Simulation summary

| Formula | Case | Method | Remark | Transition level above valence band of amorphous ZrO2 (+2/+1) [eV] | Transition level above valence band of amorphous ZrO2 (+1/0) [eV] |
|---|---|---|---|---|---|
| O vacancy with added NH near the interface of amorphous ZrO2 on amorphous Al2O3 | z = 0.1 Å into amorphous Al2O3, with z = 0 at interface 1 | HISS | one site in one model; a metastable level in HSE06; the same calculation in HSE06 missed its lab check | 2.68 | 1.56 |